Calculated properties

HSEsol run on half-Heusler ScAuSn (remark: doubtful: it includes the strain energy of another functional's geometry) finished: energy relative to the P-62m structure = -184.1 meV/atom